A (11-20) slab of Li2NbBiO6 (#148) (10.5 Å film) was studied in DFT-PBE, where its electron affinity equals 6.28 eV.